formula; space group; system; functional; remark; result
4H-silicon carbide; -; As_{Si}–O_{C} center, 4H polytype, charge +1, Cs symmetry, atom: the defect's O, with 3 Si as neighbours; HSE06 at r2SCAN's lattice; -; Einstein frequency along the stiffest axis (all other atoms fixed) 549 1/cm
wurtzite gallium nitride; -; P_{N}–Fᵢ center, charge +3, C1 symmetry, atom: the defect's P, with 2 N and 5 Ga as neighbours; r2SCAN; the structure may be metastable in r2SCAN; "Einstein frequency along the stiffest axis (all other atoms fixed) 517 1/cm; Einstein wavenumber along the intermediate principal axis (all other atoms fixed) 478 1/cm; lowest vibrational wavenumber from the single-atom partial Hessian (all other atoms frozen) 424 1/cm"
wurtzite AlN; P63mc; B on Al's site next to a vacancy of Al, charge -2, C1 symmetry, atom: the defect's B, with 4 N as neighbours; HSE06 at r2SCAN's lattice; -; Einstein frequency along the stiffest axis (all other atoms fixed) 742 1/cm